DFT-PBEsol gives SrS [Pm-3m, no. 221] (at 4.5 GPa) a calculated electronic band gap of 1.40 eV. Experiment gives SrS (rock salt, Fm-3m) at ambient pressure a band gap of 4.3 eV (indirect). DFT-PBEsol predicts that LuSe2 [C2/m] has a calculated electronic band gap of 0.61 eV.